1. aqueous [Hf(C3H2O4)(OH)3(H2O)]⁻ ion, distorted octahedral, singlet, ligand bound by 2 carboxyl O; ligand, in any protonation state: malonate: ωB97M-V/SMD//B3LYP-D4 with no outer waters Hf IAO atomic charge 1.69 e, intrinsic atomic orbital charge on the malonate ligand -1.38 e, average OH ligand charge (IAO) -0.49 e, IAO charge on the water ligand 0.17 e, IAO charge on the most positive H 0.437 e
2. aqueous [HfF(OH)4(H2O)]⁻ ion, octahedral, S = 0: ωB97M-V/SMD//B3LYP-D4 with no outer waters Hf IAO atomic charge 1.69 e, q_IAO(F ligand) -0.64 e, average OH ligand charge (IAO) -0.55 e, IAO charge on the water ligand 0.16 e, IAO charge on the most positive H 0.431 e
3. [Hf(C3H2O4)2(H2O)3] dissolved in water, distorted pentagonal bipyramidal, singlet, ligand bound by 4 carboxyl O; ligand, in any protonation state: malonate: ωB97M-V/SMD//B3LYP-D4 with no outer waters Hf IAO atomic charge 1.79 e, mean intrinsic atomic orbital charge per malonate ligand -1.23 e, mean IAO partial charge on the H₂O ligands 0.22 e, IAO charge on the most positive H 0.451 e
4. aqueous [HfF3(OH)(H2O)2], octahedral, singlet: ωB97M-V/SMD//B3LYP-D4 with no outer waters Hf IAO atomic charge 1.84 e, average IAO charge per F ligand -0.59 e, mean IAO partial charge on the H₂O ligands 0.19 e, net IAO charge on coordinated hydroxide -0.47 e, IAO charge on the most positive H 0.445 e
5. [Hf(C2H6O7P2)(H2O)6]2+ (solvent: water), square antiprismatic, singlet, ligand bound by 2 phosphoryl O, protonated at alcohol O and phosphoryl O ×2; ligand, in any protonation state: 1-hydroxyethane-1,1-diphosphonate: ωB97M-V/SMD//B3LYP-D4 with no outer waters Hf IAO atomic charge 1.80 e, intrinsic atomic orbital charge on the 1-hydroxyethane-1,1-diphosphonate ligand -1.06 e, mean IAO partial charge on the H₂O ligands 0.21 e, IAO charge on the most positive H 0.451 e